DFT results

We ran transition-state theory on r2SCAN+rVV10 on tetrakis(dimethylamido)hafnium adsorbed on a full inhibitor layer of (dimethylamino)trimethylsilane (bound by SiMe3(NMe2) + H* → SiC3H9* + C2H7N; 0.7 per nm²) on methylated amorphous SiO2 (a model of SiOCH), with 2.8 Si-CH3 and 1.4 OH per nm² (1.45 nm² cell) (remark: not checked against measurements; one patch of a glass that a learned potential made; the slab may have a lower form; with estimated vibrations) and found that its Arrhenius activation energy of molecular desorption at 250 °C is 0.75 eV, its log10 of the prefactor of molecular desorption in s⁻¹ at 250 °C is 19.1, its log10 of the molecular desorption rate constant in s⁻¹ at 150 °C is 10.2, its log10 of the molecular desorption rate constant in s⁻¹ at 250 °C is 11.9 and its log10 of the molecular desorption rate constant in s⁻¹ at 350 °C is 13.0.